Simulation summary

formula  symmetry  system  method  remark  result  experiment
trigonal ordered RuTa0.5Nb0.5N2  P3m1  in the Ti2TaNbN4 lattice  optB88-vdW  -  D(E) averaged from about 0.2 eV below to about 0.2 eV above EF 0.517 states/eV per atom  -
ScGa2AlN4  Cmmm  +3% biaxial strain in the (010) plane, other dimensions held  TPSS  -  strain energy per atom 23.13 meV/atom; mean in-plane stress σ∥ (positive = tensile) 12.09 GPa  -
SrCo2In2  I4/mmm  on the lattice of SrIr2In2  DFT (PBEsol)  -  total magnetic moment per atom 0.38 μB/atom  -
rhombohedral Sr3CuAg2As3  R32  (10-10) in-plane biaxial strain of -3%, no out-of-plane cell relaxation  DFT (PBEsol)  -  lowest zone-center optical phonon frequency (negative if imaginary) 70.00 cm^-1  -
tetragonal TlHI2  I4/mcm  -  MACE-MPA-0 (machine-learned potential)  -  maximum phonon frequency at Γ (simulation cell) 754.4 cm^-1  -
monoclinic ordered In1.5Al0.5NSb  Cm  -  optB88-vdW  -  D(E) averaged from about 0.4 eV below to about 0.4 eV above EF 0.217 states/eV per atom  -
Mg4SiGe3N8  P1  -  DFT (PBEsol)  -  B0 160 GPa  -
triclinic ordered NaAuBaTe1.5Se0.5  P1  -  DFT (LDA)  -  calculated electronic band gap 1.69 eV  -
BaAuAs  P-6m2  -  DFT (PBEsol)  -  average volume per atom 26.6 A^3/atom  -
tetragonal InPO4  I41/amd  -  DFT (r2SCAN)  without LO-TO splitting  ω_max(Γ) 1048 cm^-1  -
triclinic ordered In0.25Ga0.5Al0.25Sb0.75As0.25  P1  -  DFT (PBEsol)  -  E_form -0.14 eV atom⁻¹  -
tetragonal Ga2Te5  I4/m  uniaxial strain ε = +0.75% along [100]  DFT (r2SCAN)  without LO-TO splitting  ω_max(Γ) 233 cm^-1  -
PdPt2Sb2  R-3m  +2% uniaxial strain along [1-100], other dimensions held  DFT (r2SCAN)  -  D(E) averaged from about 0.2 eV below to about 0.2 eV above EF 0.362 states/eV per atom; strain energy per atom 4.184 meV/atom; uniaxial stress (tension positive) 3.266 GPa  -
cubic KLi3TiS4  P-43m  -  rSCAN  -  calculated lowest direct bandgap 3.331 eV  -
tetragonal PdIrGeSi  P4mm  -  DFT (PBEsol)  -  lowest zone-center optical phonon frequency (negative if imaginary) -36.15 cm^-1  -
cubic CuS  F-43m  -  RPA@r2SCAN  -  E_form -0.24 eV atom⁻¹  CuS (P63/mmc): formation enthalpy = -53.1 kJ/mol, or -0.275 eV/atom (298 K)